Simulation summary

PBE gives HfCrCN [P3m1] a density of states within about 0.2 eV of the Fermi energy of 0.423 states/eV per atom and a Fermi velocity averaged over the Fermi surface of 3.019 10⁵ m/s.